Calculated properties

Task: estimate the rSCAN result for Pb2HfTiO6 (R3m).
Answer: me* 1.34 m_e

Task: estimate the LDA (VWN) result for cubic cesium germanium bromide (Pm3̄m).
Answer: me* 0.12 m_e

Task: estimate the WC result for ZnSe (zinc selenide) ((001)-plane biaxial strain: +3.6%).
Answer: me* 0.09 m_e
In the lab, unstrained ZnSe (zincblende, F-43m) shows an electron mass of 0.14 m_e.

Q: What does LDA give for AlBN2 (R3m) (+0.5% uniaxial strain along [0001])?
A: The me* is 0.41 m_e.

Task: estimate the PBEsol result for Na2TiMoO6 (R3) (+1.5% biaxial strain in the (0001) plane) (remark: doubtful).
Answer: me* 1.43 m_e

Q: What does PBEsol give for YNbO₄ (yttrium niobate) (P4̄2₁m)?
A: The me* is 1.34 m_e.

Q: What does GFN1-xTB (tight binding) give for titanium dioxide-II ((100)-plane biaxial strain: -1.5%) (remark: doubtful: the result may have an error that comes from the set-up or the analysis)?
A: The me* is 2.63 m_e.
Experiment gives unstrained TiO2 (anatase, I41/amd) an electron mass of 1 m_e (approximate).

Q: What does GFN1-xTB (tight binding) give for 21R-silicon carbide (+1.6% equibiaxial strain in (0001), other strain components zero)?
A: The me* is 0.58 m_e.
In the lab, unstrained SiC (phase not stated) shows an electron mass of 0.6 m_e (mean value).

Q: What does PBEsol give for LiNbO3 (C2/m) (-1.6% uniaxial strain along [100])?
A: The me* is 1.31 m_e.

Q: What does PBE give for ordered Sc₀.₅Ga₀.₅N (Pna2₁)?
A: The me* is 0.60 m_e.

Task: estimate the r²SCAN+rVV10 result for SrSc₂HfO₆ (Imm2).
Answer: me* 1.39 m_e

Q: What does MS2 give for K₂GaBO₄ (F4̄3m)?
A: The me* is 0.43 m_e.

Q: What does PBEsol give for Ga₂AlPAs₂ (C2) ((001)-plane biaxial strain: +2.25%)?
A: The me* is 0.07 m_e.

Q: What does LDA give for MgHgZnTe₃ (Imm2)?
A: The me* is 0.06 m_e.

Task: estimate the PBEsol result for K₃B₂Nb₃O₁₂ (P31m).
Answer: me* 0.61 m_e

Q: What does GFN1-xTB (tight binding) give for ordered Si₂.₅Ge₀.₅N₄ (Pm)?
A: The me* is 0.70 m_e.

Q: What does r2SCAN give for Au₂ZnSiS₄ (I4̄2m) (under 4 GPa pressure)?
A: The me* is 0.16 m_e.

Q: What does PBE+D3(BJ) give for Sb₄S₄BrI₃ (Pm)?
A: The me* is 0.34 m_e.

Q: What does rev-vdW-DF2 give for NaZnVO₄ (Cmcm) (remark: doubtful)?
A: The me* is 3.46 m_e.

Q: What does PBE give for ScGe2SbS5 (P3m1) (remark: doubtful)?
A: The me* is 0.77 m_e.

Task: estimate the r2SCAN result for YInGa₂N₄ (Cm).
Answer: me* 0.14 m_e

Q: What does rev-vdW-DF2 give for PbCdSSe (R3m) (+3% equibiaxial strain in (0001), other strain components zero) (remark: doubtful)?
A: The me* is 0.24 m_e.

Task: estimate the GFN1-xTB (tight binding) result for Mo4Se7Te (Pm) (+1.5% biaxial strain in the (001) plane) (remark: doubtful: it relaxed to a cell whose proportions differ from the given one's by over 8%).
Answer: me* 1.07 m_e

Q: What does PBE+D3(BJ) give for Zn₃Bi₂S₂Cl₈ (C2/m)?
A: The me* is 0.76 m_e.

Q: What does GLLB-SC give for TiGeN₂O (Cc) (strained +1.5% in shear between [001] and [100])?
A: The me* is 2.29 m_e.

Task: estimate the PW91 result for ordered Sn₀.₂₅Si₀.₇₅S₂ (C2) (strained +1.8% in shear between [010] and [001]).
Answer: me* 0.62 m_e

Q: What does PBE give for La3BiO4Cl4 (I4mm)?
A: The me* is 0.78 m_e.

Q: What does revTPSS give for PbSrTi₂O₆ (P4/mmm) (under 20 GPa pressure) (remark: doubtful)?
A: The me* is 0.57 m_e.

Task: estimate the PBEsol result for SiGeP2O (P21) (+1% biaxial strain in the (010) plane).
Answer: me* 0.39 m_e

Q: What does PBE give for ordered Mg₀.₇₅Zn₀.₂₅O (C2/m)?
A: The me* is 0.31 m_e.

Task: estimate the LDA result for TlGaS₂ (thallium gallium disulfide) (P6̄m2) (remark: doubtful: the gap is so narrow that the bands may be inverted).
Answer: me* 0.06 m_e

Task: estimate the r²SCAN+rVV10 result for Y₂ScGaN₄ (R3m).
Answer: me* 0.33 m_e